Computed values

- conversion of surface-bound (CH$_{3}$)$_{3}$CNH$_{2}$ to surface-bound CH$_{3}$C(CH$_{2}$)(CH$_{3}$)NH$_{2}$ and one H adatom on Mo(110) with acac preadsorbed at an areal density of 2.3 nm⁻², 1.75 nm² cell, acac: acetylacetonate: optB88-vdW//rev-vdW-DF2 (remark: the same calculation in rev-vdW-DF2 missed its lab check on clean surfaces' barriers; the layer has a lower arrangement that the search missed) intrinsic activation energy of the surface step, from the adsorbed reactant 0.85 eV